DFT results

Calculations on Er2CuGa (space group P4/mmm, No. 123) with r²SCAN (remark: 4f moments left out) yield a net spin moment of 0.0 μ_B/atom. With r2SCAN+rVV10, we obtain for CaAg2S2 (space group P41212) a net spin moment of 0.0 μ_B/atom. Calculations on chromatite (CaCrO4) with r²SCAN yield a net spin moment of 0.0 μ_B/atom. Calculations on 3R-CaGe2 with rev-vdW-DF2 yield a net spin moment of 0.0 μ_B/atom. Calculations on TeOF2 (space group P21, No. 4) with r2SCAN+rVV10 yield a net spin moment of 0.0 μ_B/atom. With r²SCAN, we obtain for ZrRuCu (space group Cmcm, No. 63) a net spin moment of 0.0 μ_B/atom. With rev-vdW-DF2, we obtain for Cu2TiTe3 (space group C2/m, No. 12) a net spin moment of 0.0 μ_B/atom. Calculations on YWN2 (space group P-1, No. 2) with r2SCAN+rVV10 yield a net spin moment of 0.0 μ_B/atom. With r²SCAN, we obtain for UHfZr2C4 (space group R3m, No. 160) a net spin moment of 0.0 μ_B/atom. Calculations on Zn2SiO4-II with r2SCAN+rVV10 yield a net spin moment of 0.0 μ_B/atom. Calculations on BiInTe (space group P-3m1, No. 164) with r2SCAN+rVV10 yield a net spin moment of 0.0 μ_B/atom. With r²SCAN, we obtain for DyTaN2 (space group Pnma, No. 62) (remark: 4f moments left out) a net spin moment of 0.0 μ_B/atom. With r2SCAN+rVV10, we obtain for SrNb2O6 (space group C2/c) a net spin moment of 0.0 μ_B/atom. With r2SCAN+rVV10, we obtain for Rb2Tl2Br5 (space group Ima2, No. 46) a net spin moment of 0.0 μ_B/atom. Calculations on MgMnFe (space group Amm2, No. 38) with r²SCAN yield a net spin moment of 0.0 μ_B/atom. Calculations on Y3CBi (space group Cmmm, No. 65) with rev-vdW-DF2 yield a net spin moment of 0.0 μ_B/atom. With r2SCAN+rVV10, we obtain for CuAu-ordered Ga2SbAs (space group P-4m2) a net spin moment of 0.0 μ_B/atom. Calculations on Sr2AmZrO6 (space group P4/mmm, No. 123) with r²SCAN yield a net spin moment of 0.0 μ_B/atom. With r2SCAN+U, we obtain for CaAl2(PO4)2F2 (space group C2) a net spin moment of 0.0 μ_B/atom. With r2SCAN+rVV10, we obtain for beta-MnS a net spin moment of 0.0 μ_B/atom. Calculations on NaCd4P3 (space group R-3m) with r2SCAN+rVV10 yield a net spin moment of 0.0 μ_B/atom. Calculations on Rb3Cd4 (space group Cmcm, No. 63) with r2SCAN+rVV10 yield a net spin moment of 0.0 μ_B/atom. With r2SCAN+rVV10, we obtain for NiAuBi2 (space group P-3m1, No. 164) a net spin moment of 0.0 μ_B/atom. Calculations on cubic Laves phase LuCo2 (space group Fd-3m) with r²SCAN yield a net spin moment of 0.7 μ_B/atom. Calculations on La10Sn4O3 (space group I4/mmm) with r2SCAN+rVV10 yield a net spin moment of 0.0 μ_B/atom. Calculations on Cu2Sb-type Mn2Sb with r²SCAN (remark: the magnetic order is undecided) yield a net spin moment of 0.3 μ_B/atom. Measurements on Mn2Sb (P4/nmm) find a saturation moment per atom of 0.624 μB. With HSE06, we obtain for α-AgGaO2 (space group R-3m, No. 166) a net spin moment of 0.0 μ_B/atom. Calculations on MgSiO3 (space group P-1, No. 2) with r²SCAN yield a net spin moment of 0.0 μ_B/atom. With r²SCAN, we obtain for Cu2ZnSiSe4 (space group I-42m) a net spin moment of 0.0 μ_B/atom. Calculations on Ti8CN2 (space group C2/m, No. 12) with r²SCAN yield a net spin moment of 0.0 μ_B/atom. Calculations on Y2Rh2Sn (space group C2/c, No. 15) with r²SCAN yield a net spin moment of 0.0 μ_B/atom. With r²SCAN, we obtain for Hf2Zn3 (space group Cmcm, No. 63) a net spin moment of 0.0 μ_B/atom.